[optB88-vdW//rev-vdW-DF2] the reaction Al(N(CH3)2)(dmap)* → Al(N(CH3)2)* + dmap* on Al-terminated NiAl(100), dmap: 1-dimethylamino-2-propoxide (remark: the same calculation in rev-vdW-DF2 missed its lab check; only an estimate, as no saddle converged): activation barrier from the adsorbed reactant = 1.01 eV
[HSE06 on r²SCAN geometries] SiC [P63mc], interstitial Li at the C core of the basal 90° Shockley partial, 4H polytype, Burgers vector 1/3⟨1-100⟩, line along ⟨11-20⟩, glide plane (0001), core structure: glide set, with the single-period reconstruction, one defect per 12.3 Å of line (remark: the same calculation in r2SCAN missed its lab check in Si; the clean core has a lower form, which was corrected for): binding energy to the dislocation (positive if they attract, Fermi level 0.51 eV above the valence band) = 0.83 eV, binding energy to the dislocation (positive if they attract, Fermi level 2.61 eV above the valence band) = 1.85 eV
[GGA-PBEsol] diffusion of the substitutional Si–Rh-vacancy pair along the Σ3 (111)[1-10] STGB of CsCl-type RhAl (remark: not checked against measurements; a path might leave an antisite behind): migration barrier (along [1-10]) = 1.89 eV, migration barrier (along [11-2]) = 1.89 eV, migration barrier in the easiest direction minus the bulk's = -1.56 eV, migration barrier in the easiest direction minus the bulk's, plus the segregation energy = -4.39 eV
[r²SCAN-D4//ωB97X-D3(BJ)] gas-phase dissociative electron attachment e⁻ + MgCp(SiH3) → Mg(SiH3) + Cp⁻ (remark: not checked against measurements): thermochemical threshold energy at 0 K = 1.81 eV
[HSE06 hybrid DFT] beta-Ga2O3 [C2/m, monoclinic], Mg_Ga-Ga_i pair, most stable geometry for each charge state (remark: not checked against measurements): relaxation volume (charge +2, Fermi level at the valence band top) = 11.3 Å³, relaxation volume (charge +2, Fermi level at the conduction band bottom) = 26.2 Å³, slope of the formation energy with tensile biaxial strain in the (001) plane (charge +2, Fermi level at the valence band top) = -58 meV/%, slope of the formation energy with tensile strain under uniaxial stress along [100] (charge +2, Fermi level at the valence band top) = -58 meV/%
[ωB97X-D3(BJ)] post-reaction complex for the gas-phase silyl transfer InF3 + SiHCl3 → In(SiCl3)F2 + HF, multiplicity: singlet: H-F distance (bond that the reaction forms) = 0.99 Å, H-F Mayer bond order (bond that the reaction forms) = 0.76
[rev-vdW-DF2//r²SCAN+rVV10] adsorbate-free InAs(110), reaction Zn(C2H5)2(g) → ZnC2H5* + C2H5* (dissociative adsorption; ZnC2H5 goes to the As atom and C2H5 to the In atom) at two bonded surface atoms (bare In and bare As), periodic surface cell, 1.57 nm² (remark: r2SCAN+rVV10 missed its lab check on barriers): activation barrier (from the adsorbed state) = 0.40 eV, transition-state energy (relative to the separated reactants) = -0.28 eV, reverse barrier = 0.69 eV, overall barrier (largest rise from any state to a later one) = 0.40 eV
[HSE06 ΔSCF] Al2O3 on In0.5Ga0.5As(001) (As-term.), As atom (bonded to 1 Ga at 2.42 Å, 2 Al at 2.45 to 2.63 Å and 1 In at 2.63 Å; 3.7 Å from the defect's centre; 1.0 Å into the In0.5Ga0.5As from the interface) at a regular As-As bond with added F (charge -1; 0.2 Å into the In0.5Ga0.5As from the interface) in a stack (remark: atoms' shifts narrowly missed their lab check; one small model of the interface; the alloy is an ordered stand-in; the passivant doesn't stay bonded at the defect): core-level As 3d binding-energy shift (relative to the same atom without the defect) = -0.79 eV